Calculated properties

PET-OMat-S (machine-learned potential) run on Sr₂PI (R3̄m) finished: formation energy per atom = -1.49 eV atom⁻¹
rVV10 run on Y₂OS₂ (P4/nmm) finished: elastic tensor component C44 = 0.33 GPa, Hill-averaged Poisson ratio = 0.400